{"formula": "GaZn₂Au₂Sc(101̄0) slab", "sg": "P3̄m1, no. 164", "case": "d_slab = 11.6 Å", "xc": "GGA-PBEsol", "electron work function [eV]": 4.60}
{"formula": "Zr3RuO", "case": "(110) film, about 9 Å thick (on the ordered crystal's own axes), with Ti for the outermost Zr", "xc": "HSE", "remark": "doubtful: this k-mesh is coarse for a metal", "electron work function [eV]": 3.31}